Computed values

SCAN gives RbHgGaF6 (P312) (remark: doubtful: it includes the strain energy of another functional's geometry) a formation energy per atom of -2.48 eV/atom.
PET-OMat-S (machine-learned potential) gives V4GaGeC2 (P-6m2) a G_Hill of 116.3 GPa, an aggregate Young's modulus Y (VRH) of 284.1 GPa, an elastic modulus C11 of 306.3 GPa, an elastic modulus C12 of 90.93 GPa, an elastic modulus C13 of 111.2 GPa and an elastic modulus C33 of 289.9 GPa.
DFT-PBEsol gives SrAg2GaSn (I4mm) (on the lattice of SrAg2GaGe) an out-of-plane (c-axis) ρλ product of 10.51 10⁻¹⁶ Ω m².
DFT-PBEsol gives VHf2NbC4 (Cmmm) a bulk modulus of 274 GPa.
DFT-r2SCAN predicts that Ba4Cu (Pm-3m) (on the lattice of Ba4Pt) (remark: without LO-TO splitting) has a highest optical phonon frequency at Γ of 120 cm^-1.
LAK predicts that MgZr2Rh (P4mm) (at 6 GPa) has a V/N of 19.3 A^3/atom.
DFT-r2SCAN predicts that Hg2MnZnS2Se2 (P1) (+3% biaxial strain in the (001) plane, other dimensions held) has a net magnetic moment μ of 0.00 μB/atom.
PET-OMat-S (machine-learned potential) gives CaCdO2 (P4/mmm) a V/N of 13.9 A^3/atom.